Computed values

CGaTi2 (R3m); PBEsol; elastic constant C13 66.74 GPa; elastic constant C33 284.0 GPa; elastic constant C44 100.1 GPa; Poisson's ratio (Hill average) 0.200; longitudinal speed of sound in a polycrystal 7.340 km/s; transverse speed of sound in a polycrystal 4.493 km/s
Hg2Se4Si (I-42m); r2SCAN; elastic constant C13 28.47 GPa; elastic constant C33 44.65 GPa; elastic constant C44 21.10 GPa; Poisson's ratio (Hill average) 0.311; longitudinal speed of sound in a polycrystal 2.809 km/s; transverse speed of sound in a polycrystal 1.470 km/s
ordered LiTaSe0.5Te1.5 (P3m1); PBEsol; elastic constant C13 35.70 GPa; elastic constant C33 85.68 GPa; elastic constant C44 35.58 GPa; Poisson's ratio (Hill average) 0.229; longitudinal speed of sound in a polycrystal 3.689 km/s; transverse speed of sound in a polycrystal 2.187 km/s
ordered Cs0.5Rb0.5BaP (P-4m2); PBEsol; elastic constant C13 13.22 GPa; elastic constant C33 43.40 GPa; elastic constant C44 4.22 GPa; Poisson's ratio (Hill average) 0.355; longitudinal speed of sound in a polycrystal 2.891 km/s; transverse speed of sound in a polycrystal 1.369 km/s
tantalum monophosphide (P6_3/mmc); PBEsol; elastic constant C13 32.86 GPa; elastic constant C33 454.2 GPa; elastic constant C44 25.97 GPa; Poisson's ratio (Hill average) 0.394
ordered Cd0.25Zn0.75S0.75Se0.25 (P3m1); PBEsol; elastic constant C13 44.40 GPa; elastic constant C33 132.1 GPa; elastic constant C44 21.91 GPa; Poisson's ratio (Hill average) 0.327; longitudinal speed of sound in a polycrystal 4.702 km/s; transverse speed of sound in a polycrystal 2.384 km/s
ReTa2 (I4/mmm), on the lattice of Ta2Cr; r2SCAN; elastic constant C13 226.3 GPa; elastic constant C33 482.6 GPa; elastic constant C44 162.9 GPa; Poisson's ratio (Hill average) 0.294; longitudinal speed of sound in a polycrystal 5.296 km/s; transverse speed of sound in a polycrystal 2.861 km/s
LaHfPO6 (P312), on the lattice of LaHfSbO6; r2SCAN; elastic constant C13 27.31 GPa; elastic constant C33 123.3 GPa; elastic constant C44 29.66 GPa; Poisson's ratio (Hill average) 0.282; longitudinal speed of sound in a polycrystal 5.016 km/s; transverse speed of sound in a polycrystal 2.764 km/s
CMn2Si2Zr2 (I4/mmm); PBEsol; elastic constant C13 72.53 GPa; elastic constant C33 391.4 GPa; elastic constant C44 84.71 GPa; largest spin moment on one atom 0.779 μB; Poisson's ratio (Hill average) 0.244; longitudinal speed of sound in a polycrystal 7.468 km/s
Co2Cu7 (P-31m); r2SCAN; elastic constant C13 99.00 GPa; elastic constant C33 302.5 GPa; elastic constant C44 45.17 GPa; largest spin moment on one atom 1.856 μB; Poisson's ratio (Hill average) 0.341; longitudinal speed of sound in a polycrystal 5.250 km/s
ordered Ba0.5Sr0.5LiP (P-3m1); LDA; elastic constant C13 32.34 GPa; elastic constant C33 70.04 GPa; elastic constant C44 41.56 GPa; Poisson's ratio (Hill average) 0.203; longitudinal speed of sound in a polycrystal 5.185 km/s; transverse speed of sound in a polycrystal 3.164 km/s
ScMn2Ga4 (I4/mmm); PBEsol; elastic constant C13 44.44 GPa; elastic constant C33 267.1 GPa; elastic constant C44 46.83 GPa; largest spin moment on one atom 2.108 μB; Poisson's ratio (Hill average) 0.261; longitudinal speed of sound in a polycrystal 5.394 km/s
Al2FePd (P4/mmm); r2SCAN; elastic constant C13 120.8 GPa; elastic constant C33 305.4 GPa; elastic constant C44 115.7 GPa; Poisson's ratio (Hill average) 0.255; longitudinal speed of sound in a polycrystal 6.829 km/s; transverse speed of sound in a polycrystal 3.919 km/s
HfU2 (P6/mmm); LDA+SOC; elastic constant C13 45.47 GPa; elastic constant C33 293.4 GPa; elastic constant C44 116.1 GPa; Poisson's ratio (Hill average) 0.188; longitudinal speed of sound in a polycrystal 3.845 km/s; transverse speed of sound in a polycrystal 2.384 km/s
Li2MgS4Si (I-42m); r2SCAN; elastic constant C13 34.36 GPa; elastic constant C33 56.32 GPa; elastic constant C44 25.69 GPa; Poisson's ratio (Hill average) 0.302; longitudinal speed of sound in a polycrystal 6.105 km/s; transverse speed of sound in a polycrystal 3.253 km/s
1T-TaS2 (P-3m1); optB88-vdW; elastic constant C13 15.39 GPa; elastic constant C33 56.32 GPa; elastic constant C44 16.76 GPa; Poisson's ratio (Hill average) 0.226
Au2CuSn (P4/mmm); PBEsol; elastic constant C13 117.3 GPa; elastic constant C33 158.1 GPa; elastic constant C44 17.44 GPa; Poisson's ratio (Hill average) 0.433; longitudinal speed of sound in a polycrystal 3.314 km/s; transverse speed of sound in a polycrystal 1.142 km/s
Bi2S4Sr3Te2 (R-3m); r²SCAN+D3(BJ); elastic constant C13 22.28 GPa; elastic constant C33 47.19 GPa; elastic constant C44 22.46 GPa; Poisson's ratio (Hill average) 0.242
Ga2SSe2 (R3m); vdW-DF-cx (remark: doubtful: the cells may differ in a second way, such as a distortion that only some of them made, so their differences needn't come from the stated change); elastic constant C13 18.94 GPa; elastic constant C33 51.35 GPa; elastic constant C44 11.45 GPa
FeMn3Pt4 (I4/mmm); r2SCAN (remark: not the ground state); elastic constant C13 156.1 GPa; elastic constant C33 248.7 GPa; elastic constant C44 98.80 GPa; largest spin moment on one atom 4.197 μB; Poisson's ratio (Hill average) 0.318; longitudinal speed of sound in a polycrystal 4.515 km/s
BaCoNi3O8 (R-3m); PBEsol; elastic constant C13 41.52 GPa; elastic constant C33 125.9 GPa; elastic constant C44 17.14 GPa; largest spin moment on one atom 0.233 μB; Poisson's ratio (Hill average) 0.334; longitudinal speed of sound in a polycrystal 5.420 km/s
CFeGaV (P-3m1); r2SCAN; elastic constant C13 145.1 GPa; elastic constant C33 281.2 GPa; elastic constant C44 118.0 GPa; largest spin moment on one atom 1.595 μB; Poisson's ratio (Hill average) 0.272; longitudinal speed of sound in a polycrystal 6.806 km/s
NiY2Zn (P4/mmm); HSE06; elastic constant C13 49.18 GPa; elastic constant C33 110.4 GPa; elastic constant C44 28.29 GPa; Poisson's ratio (Hill average) 0.303; longitudinal speed of sound in a polycrystal 4.412 km/s; transverse speed of sound in a polycrystal 2.345 km/s
FeO6Sb2 (P-31m); r2SCAN; elastic constant C13 63.89 GPa; elastic constant C33 162.1 GPa; elastic constant C44 53.48 GPa; largest spin moment on one atom 3.746 μB; Poisson's ratio (Hill average) 0.299; longitudinal speed of sound in a polycrystal 5.884 km/s
HKNaP (P3m1); PBEsol; elastic constant C13 4.21 GPa; elastic constant C33 30.00 GPa; elastic constant C44 4.95 GPa; Poisson's ratio (Hill average) 0.281; longitudinal speed of sound in a polycrystal 4.267 km/s; transverse speed of sound in a polycrystal 2.354 km/s
SrLaPSe (R3m); PBEsol; elastic constant C13 39.02 GPa; elastic constant C33 89.73 GPa; elastic constant C44 43.53 GPa; Poisson's ratio (Hill average) 0.244; longitudinal speed of sound in a polycrystal 4.628 km/s; transverse speed of sound in a polycrystal 2.693 km/s
Br2Cl4CsRbRu (I-4m2); r2SCAN; elastic constant C13 9.81 GPa; elastic constant C33 18.90 GPa; elastic constant C44 8.96 GPa; largest spin moment on one atom 1.435 μB
NaLi2LuP2 (P-3m1); PBEsol; elastic constant C13 19.59 GPa; elastic constant C33 39.25 GPa; elastic constant C44 53.71 GPa; Poisson's ratio (Hill average) 0.108; longitudinal speed of sound in a polycrystal 4.755 km/s; transverse speed of sound in a polycrystal 3.152 km/s
CaLaSe2 (P4/mmm); PBEsol+SOC; elastic constant C13 17.58 GPa; elastic constant C33 158.4 GPa; elastic constant C44 22.42 GPa; Poisson's ratio (Hill average) 0.265; longitudinal speed of sound in a polycrystal 4.633 km/s; transverse speed of sound in a polycrystal 2.621 km/s
HgIInTe (P3m1); rVV10; elastic constant C13 16.16 GPa; elastic constant C33 32.26 GPa; elastic constant C44 11.05 GPa; Poisson's ratio (Hill average) 0.303
ZnSiN2 (R3m); PBEsol; elastic constant C13 96.11 GPa; elastic constant C33 369.4 GPa; elastic constant C44 78.93 GPa; Poisson's ratio (Hill average) 0.284; longitudinal speed of sound in a polycrystal 8.023 km/s; transverse speed of sound in a polycrystal 4.408 km/s
BaGe7P12 (R-3); PBEsol; elastic constant C13 18.92 GPa; elastic constant C33 85.83 GPa; elastic constant C44 28.25 GPa; Poisson's ratio (Hill average) 0.201; longitudinal speed of sound in a polycrystal 4.787 km/s; transverse speed of sound in a polycrystal 2.928 km/s